Computed values

Compound & Symmetry & Functional & Result \\
\hline
Ce2ONSe & P3m1, No. 156 & r2SCAN & unscreened Drude plasma frequency ħω_p 0.50 eV; lowest principal unscreened plasma frequency 0.21 eV; lowest-energy plasmon 13.13 eV; solar absorptance α_s (opaque) 73 %; visible transmittance T_vis at a film thickness of 10 nm 51 %; hyperbolic bandwidth 0.00 eV \\
intermetallic LaPd2Zn2 & I4/mmm, No. 139 & r2SCAN & unscreened Drude plasma frequency ħω_p 5.38 eV; lowest principal unscreened plasma frequency 4.59 eV; lowest-energy plasmon 10.78 eV; plasmonic figure of merit −ε′/ε″ at 633 nm 0.53; solar absorptance α_s (opaque) 35 %; visible transmittance T_vis at a film thickness of 10 nm 36 % \\